DFT results

With r²SCAN, we obtain for a neutral vacant As site (VAs) (next to 3 Ga and 1 In) in Ga2In5P5As2 (Cm) (42-atom cell, from the pure elements) an E_form of 3.40 eV.
Calculations on a neutral Na interstitial in Na2YAgI6 (R3) (30-atom cell, from the pure elements) with SevenNet-l3i5 (machine-learned potential) yield an E_form of -1.08 eV.
Calculations on a neutral Mn-on-Ge antisite in MnPt7Ge2Bi2 (I4/mmm) (24-atom cell, from the pure elements) with r²SCAN yield an E_form of 1.18 eV.
Calculations on a neutral vacant Te site (VTe) (site 5 of 6) in Zn3Hg2MgTe6 (P3m1) (48-atom cell, from the pure elements) with optB86b-vdW (remark: doubtful: it includes the strain energy of another functional's geometry) yield an E_form of 1.46 eV.
With GGA-PBEsol, we obtain for a neutral vacant Zr site (VZr) in a sheet of ZrHfS2Te2 (36-atom cell, from the pure elements) (remark: doubtful) an E_form of 6.53 eV.
With r²SCAN, we obtain for a neutral vacant Nb site (VNb) in W3Nb (P4_2/mmc) (32-atom cell, Nb-rich) an E_form of 3.15 eV.
Calculations on a neutral vacant W site (VW) in NiIr9W2 (P4/mmm) (48-atom cell, from the pure elements) with HSE (remark: doubtful: it includes the strain energy of another functional's geometry) yield an E_form of 4.24 eV.
Calculations on a neutral vacant Mg site (VMg) in Rh2MgSi (Fm-3m) (32-atom cell, from the pure elements) with SCAN (remark: doubtful: it includes the strain energy of another functional's geometry) yield an E_form of 1.05 eV.